First-principles data

crystal, case, theory, remark, quadrupole coupling C_Q of ¹¹⁵In [MHz]
amorphous InGaZnO4, "In atom (bonded to 4 O; to 5 O without the defect; 1.91 Å from the defect) at an O vacancy (charge 0; the missing O was bonded to 2 In and 1 Ga; nearest metals In at 1.9 Å, In at 1.9 Å, Ga at 3.0 Å, In at 3.1 Å and Ga at 3.5 Å)", HSE06 on r²SCAN geometries, "such values missed their lab check, which had only other elements; a learned potential made the glass", 174